We ran GGA-PBEsol on a (100)-oriented tetragonal TaMoN surface [#129] (6.2 Å film) and found that its calculated band gap Eg is 0.0 eV.

When SnS2 (P-3m1) is measured, the band gap is 2.17 eV. We ran PBE0@PBE on 2H-tin(IV) sulfide and found that its calculated band gap Eg is 2.8 eV.

We ran HSEsol on Sc2O2S [I4/mmm] and found that its calculated band gap Eg is 2.7 eV.

In the lab, bulk ZnSe (wurtzite, P63mc) shows a band gap of 2.8 eV (0 K, direct). We ran HSE06@PBE on the (11-20) surface of wurtzite ZnSe [P63mc] (6.0 Å film) and found that its calculated band gap Eg is 3.3 eV.

In experiments on bulk CaI2 (P-3m1), the band gap is 6.0 eV. We ran PBEsol+D3(BJ) on the (001) surface of CaI2 [Pnnm] (6.8 Å film) and found that its calculated band gap Eg is 3.3 eV.

When bulk Cu3Sn (phase not stated) is measured, the band gap is 0 eV (a metal, no gap). We ran PBE+D3 on the (100) surface of epsilon-Cu3Sn [Pmmn] (8.4 Å film) and found that its calculated band gap Eg is 0.0 eV.

Measurements on Mg2SiO4 (forsterite, Pnma) find a band gap of 8.4 eV (single crystal). We ran HSE on cubic magnesium orthosilicate (Mg2SiO4) [#227] and found that its calculated band gap Eg is 6.8 eV.

When monoclinic PdPtSi [#6] is calculated with GGA-PBEsol, the calculated band gap Eg is 0.0 eV.

We ran rVV10 on a (100)-oriented orthorhombic VCo2NiSi2 surface [#31] (7.3 Å film) and found that its calculated band gap Eg is 0.0 eV.

We ran PBEsol+D3(BJ) on a (11-20)-oriented trigonal GaAlInP3 surface [#156] (9.9 Å film) and found that its calculated band gap Eg is 1.0 eV.

When the (010) surface of LaCu2InO4 [C2/m] (9.1 Å film) is calculated with HSE, the calculated band gap Eg is 2.5 eV.

When Sc2Te3 [R-3m] is calculated with DFT-LDA, the calculated band gap Eg is 0.0 eV.

When tetragonal ScV4N5 [#123] is calculated with HSE, the calculated band gap Eg is 0.0 eV.

When monoclinic LiAlSi2O6 [#15] is calculated with r²SCAN, the calculated band gap Eg is 6.4 eV.

We ran HSE06+D3(BJ) on a (010)-oriented monoclinic ordered Mg0.75Zn0.25O surface [#12] (7.6 Å film) and found that its calculated band gap Eg is 2.7 eV.

When tetragonal Li2Mg2AsP [#115] is calculated with MS2, the calculated band gap Eg is 1.6 eV.

When a (110) film of MgAu (about 9 Å thick, with Cd for the outermost Mg) is calculated with PBE+D3, the calculated band gap Eg is 0.0 eV.

Measurements on bulk Al2O3 (α (corundum), R-3c) find a band gap of 9.0 eV (approximate value). We ran HSE06@PBE on a (10-11)-oriented α-aluminum oxide surface (4.0 Å film) and found that its calculated band gap Eg is 5.2 eV.

We ran HSE on a (010)-oriented α-cesium fluorosulfite surface (12.6 Å film) and found that its calculated band gap Eg is 5.9 eV.

We ran HSEsol on rhombohedral In4Ga4As4BiSb3 [#160] and found that its calculated band gap Eg is 0.2 eV.

When a (11-20)-oriented rhombohedral NaNCO surface [#160] (8.6 Å film) is calculated with DFT-LDA, the calculated band gap Eg is 4.5 eV.

We ran r²SCAN on a (001)-oriented surface of tetragonal magnesium acetylide (MgC2) [#139] (8.4 Å film) and found that its calculated band gap Eg is 3.0 eV.

When a (11-20)-oriented trigonal In3NPAs surface [#156] (4.0 Å film) is calculated with GGA-PBE, the calculated band gap Eg is 1.7 eV.

We ran HSE06@PBE on a (11-20)-oriented rhombohedral GaBAs2 surface [#160] (14.9 Å film) and found that its calculated band gap Eg is 0.8 eV.